BEEF-vdW predicts that nickel substituting for silver in cubic La-Y-Ag-Zn compound LaYAgZn (F-43m, No. 216) (1-in-8 replacement) has a D(E) averaged from about 0.4 eV below to about 0.4 eV above EF of 1.028 states/eV per atom.